According to PBE+D3(BJ), an ultrathin sheet of monoclinic TaMoS2Se2 (space group Cm) (2-layer) has a mean distance to the nearest neighbour of 2.465 Å, a height between the outermost atoms of 9.564 Å and a mean spacing of the layers of 6.103 Å. According to DFT (PBEsol), the (010) face of monoclinic ordered Mg0.25Zn0.75O (space group Cm) (6.5 Å slab) has a mean distance to the nearest neighbour of 1.900 Å, a distance between the film's outermost nuclei of 4.997 Å and a shortest distance between two atoms of 1.857 Å. According to r2SCAN meta-GGA, the (11-20) face of monoclinic ordered Ga0.4Al0.6Sb (space group Cm) (4.3 Å slab) has a mean distance to the nearest neighbour of 2.613 Å, a distance between the film's outermost nuclei of 2.760 Å and a shortest distance between two atoms of 2.604 Å. At the r2SCAN meta-GGA level, the (001) face of monoclinic Ni3In2Sb2 (space group C2/m) (9.9 Å slab) shows a mean distance to the nearest neighbour of 2.520 Å, a distance between the film's outermost nuclei of 7.921 Å and a shortest distance between two atoms of 2.448 Å. According to DFT (PBEsol), the (100) surface of monoclinic GaAlO3 (space group C2/m) (17.7 Å film) has a mean distance to the nearest neighbour of 1.809 Å, a distance between the film's outermost nuclei of 15.75 Å and a shortest distance between two atoms of 1.759 Å. At the DFT (PBEsol) level, the (11-20) surface of Pb2SSe (space group R-3m) (6.4 Å film) shows a mean distance to the nearest neighbour of 2.893 Å, a distance between the film's outermost nuclei of 4.200 Å and a shortest distance between two atoms of 2.857 Å. According to DFT (PBE), the (001) surface of Sr2HfZrO6 (space group P21/c) (5.9 Å film) has a mean distance to the nearest neighbour of 2.092 Å, a distance between the film's outermost nuclei of 4.815 Å and a shortest distance between two atoms of 1.936 Å. According to DFT (PBE), the (10-10) face of hcp iron (12.8 Å slab) (remark: doubtful) has a mean distance to the nearest neighbour of 2.385 Å, a distance between the film's outermost nuclei of 11.15 Å and a shortest distance between two atoms of 2.361 Å. At the DFT (PBE) level, the (11-20) face of rhombohedral TiTaCAl (space group R3m) (9.2 Å slab) shows a mean distance to the nearest neighbour of 2.272 Å, a distance between the film's outermost nuclei of 7.657 Å and a shortest distance between two atoms of 2.033 Å. According to DFT (PBEsol), the (010) face of monoclinic CuIn2 (space group C2/m) (3.5 Å slab) has a mean distance to the nearest neighbour of 2.569 Å, a distance between the film's outermost nuclei of 1.659 Å and a shortest distance between two atoms of 2.569 Å. At the DFT (PBE) level, the (10-10) face of hexagonal CuTiSn (space group P63mc) (11.5 Å slab) shows a mean distance to the nearest neighbour of 2.673 Å, a distance between the film's outermost nuclei of 10.40 Å and a shortest distance between two atoms of 2.553 Å. At the r2SCAN meta-GGA level, the (110) face of orthorhombic CsYHgSe3 (space group Cmcm) (12.2 Å slab) shows a mean distance to the nearest neighbour of 2.821 Å, a distance between the film's outermost nuclei of 11.99 Å and a shortest distance between two atoms of 2.471 Å.